At the rev-vdW-DF2 level, Sc2Ge2Te5 in P-3m1 shows a V/N of 29 Å³ per atom.

At the PBEsol level, Ga2PAs in Pmn2_1 (+0.8% uniaxial strain along [010]) shows a largest Ga–ligand distance in the first coordination shell of 2.455 Å and a mean transverse normal strain of -0.184 %.

At the PBE+D3(BJ) level, WMo2S4Se2 in Cm (-0.75% uniaxial strain along [010]) shows a lattice constant a of 12.44 Å, a b-axis lattice constant of 3.174 Å, a c of 9.623 Å, a calculated density of 6.775 g/cm^3, a mean distance to the closest neighbouring atom of 2.425 Å and a shortest Mo–X distance (X in the first shell) of 2.391 Å.

At the PBE level, titanium(IV) oxide (TiO2) in Fm-3m (on the lattice of HfO2) shows an elastic constant C11 of 395.1 GPa, an elastic constant C44 of -0.98 GPa, a G_VRH of 54.98 GPa, a VRH-averaged elastic modulus E of 145.1 GPa and a Poisson's ratio (Voigt–Reuss–Hill average) of 0.319. Experiment gives unstrained TiO2 (P42/mnm) a Poisson's ratio of 0.28 (296 K, purity 99.6%, sample density 4.01 g/cm3). Experiment gives unstrained TiO2 (rutile, P42/mnm) a shear modulus of 115 GPa and a Young's modulus of 283 GPa (ceramic).

According to PBEsol, cubic trilithium bismuthide has an elastic constant C44 of 43.40 GPa and a Poisson's ratio (Voigt–Reuss–Hill average) of 0.191.

At the PBE+D3(BJ) level, BiSb3Se4Te2 in Pm (-3% biaxial strain in the (001) plane) shows a lattice constant a of 6.951 Å, a b-axis lattice constant of 4.004 Å, a c of 10.17 Å, a calculated density of 6.896 g/cm^3, a mean distance to the closest neighbouring atom of 2.823 Å and a shortest Se–X distance (X in the first shell) of 2.710 Å.

According to PET-OMat-S (machine-learned potential), Ba2CoZnS4 in P4/mmm has a V/N of 28 Å³ per atom.

According to PBE, Fe3Ge in Fm-3m has a bulk modulus B_0 of 173 GPa.

At the PET-OMat-S (machine-learned potential) level, Ni2ZnSi in Fm-3m shows a bulk modulus B_0 of 171 GPa.

According to PBE, Cd4S3Se in P3m1 (-1.5% biaxial strain in the (0001) plane) has a m_e* of 0.10 m0.

According to CHGNet 0.3.0 (machine-learned potential), HgZn2SeTe2 in P3m1 (remark: doubtful: it relaxed to a cell whose proportions differ from the given one's by over 8%) has a frequency of the lowest Γ-point optical mode (negative values denote imaginary frequencies) of -65.96 cm⁻¹.

According to PBE, Y2CoNi5 in R3m has a theoretical band gap on the k-point mesh, which may exceed the true gap (0 if below 0.1 eV) of 0.00 eV.